a free-standing (100) film of 6 cation layers cut from antipolar orthorhombic (Pbca) Hf0.5Zr0.5O2, indexed on a 10.0 × 5.2 × 5.1 Å cell, Hf and Zr in alternate planes, at +1.5% biaxial strain, bare / r2SCAN+rVV10 (remark: not checked against measurements; it may have no barrier to the lower form; only metastable) / γ_surf (mean of both faces, relative to the equally strained crystal) 2.13 J m-2 / excess energy over the strain-free bulk monoclinic polymorph (P21/c) 648.1 meV per cation / E_rel with respect to the lowest minimum located for this film 61 meV per cation / absolute value of the vacuum-level discontinuity across the film 0.00 eV
unsupported (001) nanosheet comprising 2 cationic layers of t-HfO2 (P42/nmc), indices for (a, b, c) = (3.6, 3.6, 5.2) Å, 2 H2O(ads) per 25 Å² on each side / LDA on r2SCAN+rVV10 geometries (remark: the same calculation in r2SCAN+rVV10 missed its lab check; it may have no barrier to the lower form; only metastable) / γ_surf (mean of both faces, relative to the crystal and free H2O at 0 K) -0.49 J m-2
freestanding GeO2 thin film with (100) surfaces and 6 cation layers derived from the orthorhombic α-PbO2-type structure (Pbcn), indices for (a, b, c) = (4.3, 5.3, 4.8) Å, 3 H2O(ads) per 25 Å² on each side / one-shot HSE06 on r2SCAN+rVV10 orbitals and geometries (remark: the same calculation in r2SCAN+rVV10 missed its lab check) / γ_surf (mean of both faces, relative to the crystal and free H2O at 0 K) -0.49 J m-2 / ΔE_ads per H2O vs. the bare slab (exothermic if negative) -1.128 eV